Task: estimate the rev-vdW-DF2 result for a freestanding sheet of triclinic ZrS2IBr [P-1, No. 2] (1L nanosheet).
Answer: energy of cleavage 0.2 J m⁻²

Task: estimate the mBEEF result for a Hg dopant on a Zn site in monoclinic ordered Cs2Cd0.5Zn0.5Pb [C2/m, No. 12] (1/4 substitution) (remark: doubtful: it includes the strain energy of another functional's geometry).
Answer: substitution energy -0.6 eV

Task: estimate the DFT (PBEsol) result for the (11-20) surface of CoPd3 [R-3m] (4.0 Å film).
Answer: calculated VBM–CBM gap 0.0 eV

Task: estimate the DFT (r2SCAN) result for a neutral vacant S site (site 3 of 3) in monoclinic ordered PbS0.625Se0.125Te0.25 [P2/m, No. 10] (pure-element reservoirs, 32-atom supercell).
Answer: defect formation enthalpy ΔH_f 2.6 eV